Simulation summary

Within DFT (LDA), V2Ni7 [C2/m] is found to have a density of states within about 0.2 eV of the Fermi level of 1.004 states/eV per atom.
orthorhombic InB2N2As [Fmm2] was studied in rev-vdW-DF2, where its density of states within about 0.2 eV of the Fermi level equals 0.076 states/eV per atom.
orthorhombic BaCuSO [Pmmm] (-0.75% uniaxial strain parallel to [001]) was studied in DFT-r2SCAN, where its density of states within about 0.2 eV of the Fermi level equals 0.352 states/eV per atom and its mean Fermi velocity equals 4.797 10⁵ m/s.
tetragonal Rh5Fe [P4/mmm] was studied in DFT-PBEsol (remark: not the ground state), where its density of states within about 0.2 eV of the Fermi level equals 1.277 states/eV per atom, its spin polarisation near the Fermi level equals 3.36 %, its largest spin moment on one atom equals 2.418 μB and its orbital moment of the most magnetic element equals 0.061 μB.